Computed values

Crystal & Symmetry & Case & Theory & Remark & Result \\
\hline
Si3N4 (silicon nitride) & P63/m & β-Si3N4 prototype, compression ∥ [2-1-10], all other σij = 0 & GGA-PBEsol & - & compressive Cauchy stress at a compressive strain of 12% 29.1 GPa; compressive Cauchy stress at a compressive strain of 13% 28.4 GPa; compressive Cauchy stress at a compressive strain of 14% 30.2 GPa \\
Al2O3 (alumina) & R-3c & corundum-type, under uniaxial compressive stress along [0001] & r2SCAN meta-GGA & past the first instability in r2SCAN & compressive Cauchy stress at a compressive strain of 24% 119.4 GPa; compressive Cauchy stress at a compressive strain of 26% 131.4 GPa; compressive Cauchy stress at a compressive strain of 28% 143.7 GPa; compressive Cauchy stress at a compressive strain of 30% 159.4 GPa \\
TaN (tantalum nitride) & P-6m2 & WC structure, under uniaxial compressive stress along [0001] & RPBE & past the first instability in r2SCAN & compressive Cauchy stress at a compressive strain of 22% 283.1 GPa; compressive Cauchy stress at a compressive strain of 24% 317.9 GPa; compressive Cauchy stress at a compressive strain of 24.6% 318.3 GPa; compressive Cauchy stress at a compressive strain of 25% 319.2 GPa; compressive Cauchy stress at a compressive strain of 25.5% 313.4 GPa; compressive Cauchy stress at a compressive strain of 26% 242.9 GPa \\
NiSi & Pnma & MnP-type structure, axes b < a < c, in compression along [100], other stresses relaxed & r2SCAN meta-GGA & not well converged with the k-mesh, so an early peak may not be real & compressive Cauchy stress at a compressive strain of 0.8% 1.55 GPa; compressive Cauchy stress at a compressive strain of 2% 3.81 GPa; compressive Cauchy stress at a compressive strain of 4% 7.67 GPa; compressive Cauchy stress at a compressive strain of 6% 13.5 GPa; compressive Cauchy stress at a compressive strain of 8% 19.3 GPa; compressive Cauchy stress at a compressive strain of 10% 25.2 GPa \\
SiO2 (silica) & P3121 & α-quartz phase, under uniaxial compressive stress along [10-10] & r2SCAN meta-GGA & - & compressive Cauchy stress at a compressive strain of 0.8% 0.63 GPa; compressive Cauchy stress at a compressive strain of 2% 1.62 GPa; compressive Cauchy stress at a compressive strain of 4% 3.39 GPa; compressive Cauchy stress at a compressive strain of 6% 5.34 GPa; compressive Cauchy stress at a compressive strain of 8% 7.41 GPa; compressive Cauchy stress at a compressive strain of 10% 9.77 GPa \\
WSi2 (tungsten disilicide) & I4/mmm & C11b-type structure, compressive loading in the [001] direction, uniaxial stress state & GGA-PBEsol & - & compressive Cauchy stress at a compressive strain of 12% 102.1 GPa; compressive Cauchy stress at a compressive strain of 14% 123.9 GPa; compressive Cauchy stress at a compressive strain of 16% 142.5 GPa \\
AlN (aluminum nitride) & P63mc & WZ, [2-1-10] compression, other σij = 0 & RPBE & - & compressive Cauchy stress at a compressive strain of 12% 52.1 GPa; compressive Cauchy stress at a compressive strain of 14% 64.8 GPa \\
Ge (germanium) & Fd-3m & compressed along the [111] axis, cell otherwise free to relax & r2SCAN meta-GGA & - & compressive Cauchy stress at a compressive strain of 20% 20.3 GPa \\
TiN (titanium nitride) & Fm-3m & compressed along the [111] axis, cell otherwise free to relax & RPBE & - & compressive Cauchy stress at a compressive strain of 12% 49.3 GPa; compressive Cauchy stress at a compressive strain of 14% 56.3 GPa; compressive Cauchy stress at a compressive strain of 16% 61.9 GPa; compressive Cauchy stress at a compressive strain of 18% 65.6 GPa; compressive Cauchy stress at a compressive strain of 19.3% 66.1 GPa; compressive Cauchy stress at a compressive strain of 20% 65.9 GPa \\
GaN (gallium nitride) & P63mc & WZ, [0001] compression, other σij = 0 & r2SCAN meta-GGA & - & compressive Cauchy stress at a compressive strain of 12% 33.2 GPa; compressive Cauchy stress at a compressive strain of 12.8% 33.0 GPa; compressive Cauchy stress at a compressive strain of 14% 33.1 GPa; compressive Cauchy stress at a compressive strain of 16% 27.1 GPa \\
C (carbon) & Fd-3m & compressed along the [111] axis, cell otherwise free to relax & GGA-PBEsol & - & compressive Cauchy stress at a compressive strain of 24% 479.4 GPa; compressive Cauchy stress at a compressive strain of 26% 519.8 GPa; compressive Cauchy stress at a compressive strain of 26.7% 520.4 GPa; compressive Cauchy stress at a compressive strain of 27.3% 520.2 GPa; compressive Cauchy stress at a compressive strain of 28% 509.1 GPa; compressive Cauchy stress at a compressive strain of 28.5% 502.0 GPa \\
CoSi2 (cobalt disilicide) & Fm-3m & fluorite, under uniaxial compressive stress in the [100] direction & RPBE & - & compressive Cauchy stress at a compressive strain of 12% 28.1 GPa \\
Co (cobalt) & P63/mmc & compressed along the [10-10] axis, cell otherwise free to relax & r2SCAN meta-GGA & past the peak, where the crystal may have given way & compressive Cauchy stress at a compressive strain of 3.2% 4.35 GPa \\
NiAl (nickel monoaluminide) & Pm-3m & compressed along the [100] axis, cell otherwise free to relax & GGA-PBEsol & past the first instability in r2SCAN & compressive Cauchy stress at a compressive strain of 12% 27.2 GPa; compressive Cauchy stress at a compressive strain of 14% 37.4 GPa; compressive Cauchy stress at a compressive strain of 16% 50.2 GPa; compressive Cauchy stress at a compressive strain of 18% 65.7 GPa; compressive Cauchy stress at a compressive strain of 20% 83.9 GPa; compressive Cauchy stress at a compressive strain of 22% 104.8 GPa \\
Ir (iridium) & Fm-3m & compressed along the [110] axis, cell otherwise free to relax & RPBE & past the first instability in r2SCAN & compressive Cauchy stress at a compressive strain of 20% 176.9 GPa; compressive Cauchy stress at a compressive strain of 21% 198.9 GPa; compressive Cauchy stress at a compressive strain of 22% 218.1 GPa; compressive Cauchy stress at a compressive strain of 24% 267.4 GPa; compressive Cauchy stress at a compressive strain of 26% 328.1 GPa; compressive Cauchy stress at a compressive strain of 28% 410.1 GPa \\
LiTaO3 (lithium tantalate) & R3c & LiNbO3 structure, under uniaxial compressive stress along [10-10] & RPBE & - & compressive Cauchy stress at a compressive strain of 0.8% 1.43 GPa; compressive Cauchy stress at a compressive strain of 2% 3.78 GPa; compressive Cauchy stress at a compressive strain of 4% 7.97 GPa; compressive Cauchy stress at a compressive strain of 6% 12.4 GPa; compressive Cauchy stress at a compressive strain of 8% 17.1 GPa; compressive Cauchy stress at a compressive strain of 10% 22.0 GPa \\
HfO2 (hafnium oxide) & P21/c & baddeleyite, a < b < c, β = 100°, compressive load ∥ [001], other σij = 0 & GGA-PBEsol & the structure may change to another form before the highest stress & compressive Cauchy stress at a compressive strain of 16% 25.3 GPa; compressive Cauchy stress at a compressive strain of 18% 35.4 GPa \\
Si (silicon) & Fd-3m & compressed along the [110] axis, cell otherwise free to relax & RPBE & - & compressive Cauchy stress at a compressive strain of 12% 20.1 GPa; compressive Cauchy stress at a compressive strain of 14% 21.5 GPa; compressive Cauchy stress at a compressive strain of 15% 21.1 GPa; compressive Cauchy stress at a compressive strain of 16% 20.3 GPa \\
InP (indium phosphide) & F-43m & compressed along the [100] axis, cell otherwise free to relax & RPBE & - & compressive Cauchy stress at a compressive strain of 24% 6.62 GPa; compressive Cauchy stress at a compressive strain of 26% 6.63 GPa; compressive Cauchy stress at a compressive strain of 28% 6.57 GPa; compressive Cauchy stress at a compressive strain of 30% 6.59 GPa \\
Cu (copper) & Fm-3m & compressed along the [110] axis, cell otherwise free to relax & r2SCAN meta-GGA & past the first instability in r2SCAN & compressive Cauchy stress at a compressive strain of 8% 23.8 GPa; compressive Cauchy stress at a compressive strain of 10% 34.2 GPa; compressive Cauchy stress at a compressive strain of 12% 47.2 GPa; compressive Cauchy stress at a compressive strain of 14% 63.2 GPa; compressive Cauchy stress at a compressive strain of 16% 82.8 GPa; compressive Cauchy stress at a compressive strain of 18% 106.4 GPa \\
Mo (molybdenum) & Im-3m & compressed along the [100] axis, cell otherwise free to relax & GGA-PBEsol & - & compressive Cauchy stress at a compressive strain of 11% 39.8 GPa; compressive Cauchy stress at a compressive strain of 12% 39.2 GPa; compressive Cauchy stress at a compressive strain of 14% 34.4 GPa \\
GaAs & F-43m & in compression along [110], other stresses relaxed & RPBE & - & compressive Cauchy stress at a compressive strain of 0.8% 0.80 GPa; compressive Cauchy stress at a compressive strain of 2% 2.09 GPa; compressive Cauchy stress at a compressive strain of 4% 4.42 GPa; compressive Cauchy stress at a compressive strain of 6% 7.01 GPa; compressive Cauchy stress at a compressive strain of 8% 9.73 GPa; compressive Cauchy stress at a compressive strain of 10% 12.8 GPa \\
Al (aluminum) & Fm-3m & compressed along the [111] axis, cell otherwise free to relax & RPBE & past the first instability in r2SCAN & compressive Cauchy stress at a compressive strain of 14% 12.8 GPa; compressive Cauchy stress at a compressive strain of 15% 12.6 GPa; compressive Cauchy stress at a compressive strain of 16% 12.2 GPa \\
RuAl (ruthenium aluminide) & Pm-3m & compressed along the [110] axis, cell otherwise free to relax & r2SCAN meta-GGA & run without spin, though a magnetic state lies lower at the highest stress; past the first instability in r2SCAN & compressive Cauchy stress at a compressive strain of 12% 36.2 GPa; compressive Cauchy stress at a compressive strain of 14% 37.5 GPa; compressive Cauchy stress at a compressive strain of 15% 37.3 GPa; compressive Cauchy stress at a compressive strain of 16% 35.2 GPa \\